Calculated properties

crystal & space group & case & functional & remark & result \\
\hline
amorphous InZnO_x (In/Zn = 1/2) & - & O atom (bonded to 2 In and 2 Zn; to 1 In and 3 Zn without the defect; 2.56 Å from the defect) at interstitial H (charge +1; as a hydroxyl; nearest metals Zn at 2.3 Å, Zn at 2.4 Å, Zn at 2.5 Å, In at 2.6 Å and Zn at 2.7 Å) & r²SCAN & such values missed their lab check; a learned potential made the glass; includes a lasting rearrangement of the glass; the sign means little, as η is near 1 & electric quadrupole coupling constant C_Q of the O-17 nucleus 0.97 MHz; asymmetry η_Q of the quadrupole coupling tensor 0.96 \\
third intermediate in the aqueous cleavage of the Si-O bond of Si(OSiH3)2F-OSiH3 (a cluster model of SiO2) by water (helped by F⁻) & - & 3 further explicit waters, etchant at 1 mol/L, associative path; at this point: adduct & ωB97M-V/SMD//B3LYP-D4 & - & Wiberg bond index of the Si–O bond to the leaving group 0.69; IAO-derived charge of the silicon center 1.91 e; charge of the departing O atom in the intrinsic atomic orbital basis -1.02 e \\
bare monoclinic HfO2(-111) & - & one impact of a neutral 25 eV Ar atom, incident at 30° from the normal, on a line that passes 1.97 Å from O 1.0 Å below the top and 0.48 Å from Hf 1.5 Å below the top, slab at 0 K, depths below the host's highest atom, negative above it & r²SCAN molecular dynamics & one trajectory, not a mean & kinetic energy of the substrate at t = 37.4 fs 2.68 eV; kinetic energy of the substrate at t = 41.6 fs 7.02 eV; kinetic energy of the substrate at t = 59.2 fs 7.37 eV; kinetic energy of the substrate at t = 67.3 fs 5.66 eV; kinetic energy of the substrate at t = 75.4 fs 4.67 eV; kinetic energy of the substrate at t = 91.6 fs 4.06 eV \\
4H-SiC & P63mc & vacancy of Si next to interstitial F, in its lowest form at each charge & DD-r²SCAN & not checked against measurements & Ω_rel for q = -2 with E_F at the valence-band maximum 8.9 Å^3; relaxation volume in charge state -2 with the Fermi level at the conduction band minimum 7.9 Å^3; change in formation energy per unit tensile biaxial strain in the (001) plane for charge state -2 with the Fermi level at the valence band maximum -152 meV/%; rate of change of the formation energy with uniaxial-stress tensile strain along [100], q = -2, Fermi energy at the valence band edge, lowest value over orientations -77 meV/%; max ∂E_form/∂ε for [100] uniaxial stress, tension positive, maximum taken over orientations, charge state q = -2, ε_F = VBM -52 meV/% \\
adsorbate-free monoclinic ZrO2(-111) surface & - & ordered monolayer of the sulfonic acid C4H10O3S (R-SO3H → RSO3* + H*, R = butyl, H* on a surface anion) & r²SCAN+rVV10 on rev-vdW-DF2 geometries & not checked against measurements; a small difference, which magnifies errors & ΔE per added molecule (2.25 → 4.51 molecules/nm², ΔE < 0 favorable) -2.0 eV \\
uncoated rutile-phase TiO2(110) & - & ordered monolayer of the carboxylic acid C8H8O2 (R-COOH → RCOO* + H*, R = benzyl, H* on a surface anion), surface density 2.61 molecules per nm², 1 in each cell & rev-vdW-DF2 & this kind of calculation missed its lab check; sensitive to the slab's thickness & monolayer thickness (top atom of the uncoated surface to top atom of the molecules, excluding H) 4.5 Å \\
thermal Ir ALD (Ir(C2H4)2(acac) + N2H4) on Ir(100) & - & doses: 10 Pa for 2 s then 100 Pa for 10 s, with 5 s purges, acac: acetylacetonate & a mean-field microkinetic model on RPBE//rev-vdW-DF2 (worse than guessing on published processes) & this model missed its lab check; the precursor already loosens a ligand as it lands; the model has no sink for the precursor's carbon, so any that stays limits growth; saturation is unsure, as dense layers rebuild the surface; no growth of Ir, with solid C favoured; that may be false, as this functional puts deposition too far uphill & net per-cycle Ir growth at 100 °C 0.00 atoms/nm²; net per-cycle Ir growth at 200 °C 0.00 atoms/nm² \\
AuAl2 & Fm-3m & Nb on Al's site & r²SCAN & not checked against measurements & solution energy of Nb relative to bulk Nb and bulk Al 1.71 eV \\